amorphous InGaZnO4 (cooled at 270 K/ps), Zn atom (bonded to 4 O; 3.96 Å from the defect) at interstitial H (charge +1; as a hydroxyl; nearest metals Zn at 2.5 Å, Ga at 2.6 Å, In at 2.6 Å, Zn at 2.9 Å and In at 3.1 Å) by r²SCAN (remark: such values missed their lab check; a learned potential made the glass; the sign means little, as η is near 1) => quadrupole coupling C_Q of ⁶⁷Zn -26.7 MHz, field-gradient asymmetry η 0.90
the gas-phase reaction Ru(cyclo[CHCHCHCHN])(EtCp) + Si(NH2)4 → Ru(NHSi(NH2)3)(EtCp) + cyclo[CHCHCHCHNH], second reactant: a molecular model of an amino group; surface modeled: silicon nitride by transition-state theory with Eckart tunneling on PW6B95-D3(BJ)//ωB97X-D3(BJ) (remark: not checked against measurements; another of the model's groups binds in the highest saddle, which may lie too low) => log10 of the rate constant in cm³ molecule⁻¹ s⁻¹ (100 °C, high-pressure limit) -29.7, log10 of the rate constant in cm³ molecule⁻¹ s⁻¹ (200 °C, high-pressure limit) -26.7, log10 of the rate constant in cm³ molecule⁻¹ s⁻¹ (300 °C, high-pressure limit) -24.8, log10 of the rate constant in cm³ molecule⁻¹ s⁻¹ (400 °C, high-pressure limit) -23.4
gas-phase dissociative electron attachment e⁻ + Se(iPr)Cl → Se(iPr)⁻ + Cl by CCSD(T)//ωB97X-D3(BJ) (remark: not checked against measurements) => thermochemical threshold energy at 0 K 0.78 eV
hexafluoroacetylacetone (enol) adsorbed on α-cristobalite SiO2(101) with 4.9 Si-CH3 per nm², 0.61 intact molecules per nm² by r2SCAN+rVV10 (remark: not checked against measurements) => adsorption energy (negative if bound) -0.47 eV
Hf single atom on pristine GaS monolayer, free-standing by RPBE on r2SCAN+rVV10 geometries (remark: not checked against measurements; the highest hop lies on one face, not in the crossing; a lower state that displaces an atom of the sheet isn't counted) => barrier to pass through the sheet from its deepest site 1.74 eV
heavily Sb-doped Si$_3$Ge (P-4m2) with 2.08% substitution on the Si sublattice (7.5×10²⁰ cm⁻³), ordered alloy, periodic array of neutral dopants, site beside 2 Si and 2 Ge, at the undoped r2SCAN lattice, site symmetry mm2, no spin-orbit coupling by HSE06 on r2SCAN geometries (remark: not checked against measurements) => theoretical band gap of the undoped host 0.908 eV
complex of P_Se and an adjacent in-plane V_Se in a free-standing 2H-phase WSe$_2$ monolayer by HSE (remark: such sites, shapes and spins missed their lab check) => net spin moment (charge -1) 0.0 μB, distance from the P atom to its nearest neighbour, W (charge -1) 2.42 Å, Bader charge of the P atom (charge -1) -0.64 e
titanium disilicide (TiSi$_2$) (space group Fddd), freestanding 1.32-nm-diameter nanowire oriented along the [010] direction, a shortest and c longest, Ti$_{27}$Si$_{54}$ per period, 81 atoms in total by r²SCAN (remark: not checked against measurements; partly reconstructed from the ideal cut) => excess energy over the bulk crystal (0 K) 0.510 eV/atom, excess energy per nominal surface area (0 K) 1.93 J/m²
cobalt metal (Co) (space group Fm-3m), free-standing (111) nanofilm (thickness 0.2 nm), 1-atomic-layer slab by GGA-PBEsol => density of states at the Fermi level 1.84 states/(eV atom)
fluorinated rutile SnO$_2$(110) surface (4.7 terminal F/nm², 4.7 bridging F/nm²), surface F atom (bonded to Sn; level with the surface's top heavy atom; one of 6 alike) by PBEsol ΔSCF on r2SCAN+rVV10 geometries (remark: its lab check passed, but had no case like this) => core-level F 1s binding energy (from the vacuum level, calibrated to one measured line) 690.89 eV
gas-phase ligand exchange between MoOCl$_3$ and AlH$_3$ to form MoH(O)Cl$_2$ and AlH$_2$Cl by r2SCAN-D4//ωB97X-D3(BJ) (remark: not checked against measurements) => reaction enthalpy at 298 K -68.8 kJ/mol
H at an interstitial site in amorphous In-Ga-Zn oxide (In:Ga:Zn = 1:2:1 at. ratio), sample-averaged value by HSE06 (relaxed in HSE06) + transition-state theory with r2SCAN prefactors (remark: a learned potential made the glass; the activation energy is too high, to judge by measurements) => activation energy of the defect's diffusivity (charge +1, 100 to 400 °C) 1.31 eV
Ru single atom on pristine 1T-phase TiS$_2$ monolayer, free-standing by RPBE on r2SCAN+rVV10 geometries (remark: not checked against measurements; assumes that the spin changes freely) => barrier to pass through the sheet from where it lands 1.33 eV, barrier to pass through the sheet from its deepest site 1.58 eV
Si–N bond cleavage in the silicon nitride cluster model Si(NHSiH$_3$)$_3$-NH$_2$ by F⁻ with NH$_4$⁺ in aqueous solution, reactants plus 3 explicit H2O, preformed etchant complex conc. 1 M, associative mechanism by ωB97M-V/SMD//B3LYP-D4 (remark: this method missed its lab check; ωB97M-V's Si-N barriers are far below those from measured etch rates) => Gibbs energy barrier at 25 °C (largest rise from the reactants or any minimum reached first) 45.1 kJ/mol, log10 of the Eyring rate per bond in s⁻¹ (25 °C, 1 mol/L of preassociated etchant) 4.9
gas-phase dissociative ionization e⁻ + SiH3(StBu) → SiH3⁺ + StBu + 2 e⁻ by r2SCAN-D4//ωB97X-D3(BJ) (remark: not checked against measurements) => thermochemical threshold energy at 0 K 11.76 eV
diffusion of the Ni vacancy along the coincidence interface of Si-terminated NiSi2(111) with Si-terminated 3C-SiC(111), 9:13 coincidence cell, rotation angle 13.9°, SiC strained by 2.9% and 2.9% by RPBE (remark: the same calculation in r2SCAN missed its lab check; an idealized interface) => migration barrier (along [-101]) 1.55 eV, migration barrier (along [1-21]) 1.55 eV, migration barrier in the easiest direction minus the bulk's -0.29 eV, migration barrier in the easiest direction minus the bulk's, plus the segregation energy -0.91 eV
an O vacancy near the interface of SiO2 on Si(001) (model 2), 5.0 Å into the amorphous SiO2 from interface 1, total charge 0, reaction: Si-Si + H2O → Si-OH + H-Si by r2SCAN + harmonic transition-state theory (remark: one path at one site in one model; may include a change elsewhere in the stack; only H's modes are counted, with one too many at the saddle; no tunnelling; not checked against measurements) => kinetic isotope effect on the forward rate, hydrogen over deuterium (at 125 °C) 1.9, kinetic isotope effect on the forward rate, hydrogen over deuterium (at 400 °C) 1.4, kinetic isotope effect on the reverse rate, hydrogen over deuterium (at 125 °C) 1.0, kinetic isotope effect on the reverse rate, hydrogen over deuterium (at 400 °C) 1.0
the reaction CH3OH* → CH3* + OH* on Ni/Si-terminated NiSi(010) (axes b < a < c) by r2SCAN+rVV10//rev-vdW-DF2 (remark: the same calculation in rev-vdW-DF2 missed its lab check) => activation barrier from the adsorbed reactant 1.08 eV, energy of the transition state relative to the gas-phase reactant 0.03 eV
an isolated pair of neutral Se and Cd atoms, lowest electronic state found, classical scattering by the repulsive part of the potential, by centre-of-mass energy by scalar-relativistic CCSD(T) (remark: not checked against measurements) => momentum-transfer cross section (at 100 eV) 4.56 Å², momentum-transfer cross section (at 300 eV) 2.96 Å²
bare Cu(100), reaction Hf(NEtMe)4 → Hf(NEtMe)3* + NEtMe* (Hf(NEtMe)4 = tetrakis(ethylmethylamido)hafnium), 1.01 nm² cell by r2SCAN+rVV10 (remark: crowded by its periodic images) => Hf-N distance at the transition state (a bond that the reaction breaks) 2.64 Å, lower bound on the transition state's imaginary frequency 27 cm-1, zero-point correction to the transition-state energy (relative to the separated reactants) 0.02 eV
reaction in water of the HF$_2$⁻ anion with the silicon nitride model compound Si(OH)$_3$-NHSiF$_3$ to break the Si–N bond, 3 added explicit waters, c(etchant) = 1 mol/L, along the associative path by ωB97M-V/SMD//B3LYP-D4 (remark: this method missed its lab check; the change with temperature is unreliable; a lower path may exist; ωB97M-V's Si-N barriers are far below those from measured etch rates) => Gibbs energy barrier at 80 °C (largest rise from the reactants or any minimum reached first) 82.7 kJ/mol, log10 of the Eyring rate per bond in s⁻¹ (80 °C, 1 mol/L of etchant) 0.6
lone N ad-atom on Ag(111) by GGA-PBEsol (remark: the same calculation in r2SCAN+rVV10 missed its lab check on barriers) => hopping diffusion barrier in the easiest direction 0.342 eV
reaction Ta(N(CH3)2)N* → Ta(N(CH3)2)* + N* on N-terminated ε-TaN(10-11) by harmonic transition-state theory on rev-vdW-DF2 (remark: this method missed its lab check on barriers; the saddle has no imaginary mode on a rigid slab) => log10 of the forward rate constant in s⁻¹ (200 °C) -2.1, log10 of the forward rate constant in s⁻¹ (300 °C) 0.4, log10 of the forward rate constant in s⁻¹ (400 °C) 2.2, log10 of the backward rate constant in s⁻¹ (300 °C, per site at unit coverages) 9.0
the C40 TaSi2(0001) / 6.7 F atoms per nm² / C40 TaSi2(0001) junction, listed from the bottom up, close-packed rows parallel by LAK + Landauer transport (remark: the same calculation in r2SCAN missed its lab check on sharp joins of pure metals; an idealized interface) => specific resistance 5.61 fΩ m², mean electron reflection probability 65.6 %, Landauer conductance per area 0.1169 ×10¹⁵ S/m²